DFT results

| Crystal | Space group | Theory | Remark | Energy of mixing from Pb2SSe and Pb2TeSe in the P4/mmm structure [meV/atom] |
|---|---|---|---|---|
| Pb4TeSSe2 | I4/mmm | revPBE | doubtful: the cell and its end members may not have kept one structure | 6.981 |